Simulation summary

According to transition-state theory on rev-vdW-DF2//r²SCAN+rVV10 (no better than guessing on published processes), the initial uptake of WF6 after the inhibitor butanethiol (100 Pa; a layer with a one-molecule gap in each cell wherever it stays) on TiN(100) (bare) versus OH-terminated a-SiO₂ at 4.1 per nm² (under 10 Pa of precursor) (remark: this method missed its lab check on sticking probabilities; first steps on ideal surfaces, not a film's selectivity; one patch of a glass that a learned potential made; the limits are for a further step that takes 1 s or no time; the slab has a lower form; this approach missed its lab check on selectivity; uptake on TiN(100) is rough) has a lower limit of the base-10 logarithm of the rate of uptake on TiN(100) relative to that on SiO₂ at 250 °C of -0.4, a lower limit of the base-10 logarithm of the rate of uptake on TiN(100) relative to that on SiO₂ at 400 °C of -3.2, a lower limit of the base-10 logarithm of the rate of uptake on TiN(100) relative to that on SiO₂ at 550 °C of -5.0, a log10 of the TiN(100)/SiO₂ uptake rate ratio, upper limit, at 250 °C of 4.5, a log10 of the TiN(100)/SiO₂ uptake rate ratio, upper limit, at 400 °C of 3.8 and a log10 of the TiN(100)/SiO₂ uptake rate ratio, upper limit, at 550 °C of 3.4.